First-principles data

Compound, Space group, Method, Remark, Result
SrCaI3Br, No. 12, r²SCAN+D3(BJ), doubtful, electron effective mass 0.75 mₑ
TiMoGe, No. 25, PBEsol+SOC, -, calculated Eg 0.0 eV